Crystal, Symmetry, Functional, Elastic constant C44 [GPa], Elastic constant C55 [GPa], Elastic constant C66 [GPa]
NiTaSi, #62, r2SCAN, 151, 94.7, 106